First-principles data

Compound  Space group  Case  Method  Remark  E<sub>strained</sub> − E<sub>unstrained</sub> [meV atom⁻¹]
orthorhombic SnGe<sub>4</sub>Si  Imm2, orthorhombic  -2% biaxial strain in the (001) plane  DFT-PBE  doubtful  6.828